Computed values

BAlSbAs [Pm], 1 + 1 superlattice
functional: HSE06 hybrid DFT
remark: doubtful: the step to a band edge, which was taken from another method's bands, may not hold here
calculated band gap: 0.00 eV